Simulation summary

| Formula | System | Functional | Remark | Result |
|---|---|---|---|---|
| oxygen interstitial in the subsurface region of θ-CuAl₂(001) (Al-terminated) | 1.4 O atoms/nm², lowest-energy site 2.15–5 Å below the surface | rev-vdW-DF2 | - | max. host atom displacement 0.22 Å; host-lattice strain energy 0.28 eV |
| isolated system of one neutral argon atom and one neutral mercury atom | lowest electronic state obtained, classical binary collision, repulsive part of the potential only, energy in the centre-of-mass frame | scalar-relativistic Hartree-Fock | not checked against measurements | σMT(E = 100 eV) 4.66 Å²; σMT(E = 300 eV) 2.81 Å²; σMT(E = 1000 eV) 1.52 Å²; σMT(E = 3000 eV) 0.784 Å² |